First-principles data

In1 Nb1 S2 Se2 (Pm) / revTPSS / near-Fermi-level density of states (DOS, window half-width ≈ 0.2 eV) 0.256 states/eV per atom
CuMnO2 (P-1), at 4.5 GPa / AM05 / CBM effective mass 0.82 m₀
HfSiC2 (P3m1), -1.5% biaxial strain in the (11-20) plane / r²SCAN / volume 12.8 Å³ per atom
Ge1 Hf1 O4 (Cmmm), -1% biaxial strain in the (001) plane / PBE / hole eff. mass (directional harmonic avg.) 1.628 m₀
CSiO4 (P-6m2) / r²SCAN / ρ_calc 2.174 g/cc / mean distance to the closest neighbouring atom 1.420 Å / unit-cell parameter a 4.825 Å / c lattice constant 7.887 Å / C-site bond length averaged over the 4 nearest neighbours 1.362 Å
Mo1 N4 Ta1 W2 (P3m1), +2.4% biaxial strain in the (0001) plane / PBEsol / volume 12.2 Å³ per atom
Ag7 Li1 O4 (C2/m) / PBE0@PBE / calculated lowest direct bandgap 2.162 eV
Sc2SeTe2 (R3m) / LDA / elastic stiffness c13 15.13 GPa / elastic stiffness c33 47.88 GPa / elastic stiffness c44 11.95 GPa / Hill-averaged Poisson ratio 0.256
Hf4 Pt1 Si3 (Pm) / PBE / near-Fermi-level density of states (DOS, window half-width ≈ 0.2 eV) 0.583 states/eV per atom
ordered Sc₀.₅In₀.₅N (P4/mmm), -1.5% uniaxial strain along [001] / PBEsol / lowest q = 0 optical phonon frequency ν_opt (minus sign if imaginary) 149.8 1/cm
Al4As3N (P-43m) / r²SCAN / volume 18.9 Å³ per atom
Mo1 Nb3 W4 (Cmm2), +2% biaxial strain in the (001) plane / PET-OMat-S (machine-learned potential) / E(ε) − E(0) 14.03 meV/atom / mean in-plane stress (negative in compression) 6.325 GPa